DFT results

formula; symmetry; case; functional; density of states within about 0.2 eV of the Fermi level [states/eV per atom]; spin polarisation near the Fermi level [%]; largest spin moment on one atom [μB]
monoclinic MnAsSe(001); P21/c; thickness t = 5.3 Å; hybrid DFT (HSE06); 0.276; 18.31; 3.805